Calculated properties

## (110)-oriented NiCo2Fe surface (P4mm), t_film = 7.0 Å
DFT-r2SCAN results
electronic density of states near the Fermi level (within about 0.2 eV): 0.815 states/eV per atom
electron spin polarization in an energy window around E_F: -65.14 %
maximum local spin moment: 3.100 μB

## (11-20)-oriented Cu3Ir surface (R-3m), t_film = 3.9 Å
DFT-PBEsol results
remark: doubtful
electronic density of states near the Fermi level (within about 0.2 eV): 0.847 states/eV per atom

## (010)-oriented ordered Rb0.5K0.5N2 surface (C2/m), t_film = 6.7 Å
r2SCAN+SOC results
electronic density of states near the Fermi level (within about 0.2 eV): 0.676 states/eV per atom

## (100)-oriented Sc2MgGe2 surface (P4/mbm), t_film = 13.9 Å
DFT (LDA) results
electronic density of states near the Fermi level (within about 0.2 eV): 0.435 states/eV per atom